gas-phase dissociation SnCl(OMe) → Sn(OMe) + Cl; B2GP-PLYP-D3(BJ)//ωB97X-D3(BJ) (remark: not checked against measurements); BDE(0 K): 4.16 eV
Ir(CO)3 + Br channel of gas-phase IrBr(CO)3 dissociation; ωB97M-V//ωB97X-D3(BJ) (remark: not checked against measurements); BDE(0 K): 3.49 eV
GaF2 + Cl channel of gas-phase GaF2Cl dissociation; B2GP-PLYP-D3(BJ)//ωB97X-D3(BJ) (remark: not checked against measurements); BDE(0 K): 4.09 eV
ZrH + O channel of gas-phase Zr(O)H dissociation; CCSD(T)//ωB97X-D3(BJ) (remark: not checked against measurements; some of this molecule's thresholds have a large triples correction; a ground state's spin is unsure); BDE(0 K): 8.17 eV